DFT results

[r²SCAN] Ag2MgF8 (space group P4/mcc): average volume per atom = 13.3 Å³ per atom
[r²SCAN] Mg4HfN4 (space group P-3m1): shear modulus = 51 GPa, Young's modulus of elasticity = 135 GPa
[r²SCAN] LiPdBe2 (space group Fm-3m): average volume per atom = 10.7 Å³ per atom
[r2SCAN+rVV10] InAs (space group Pbam): formation energy = -0.33 eV atom⁻¹ [expt.: InAs (F-43m): formation enthalpy -58.6 kJ/mol (298 K)]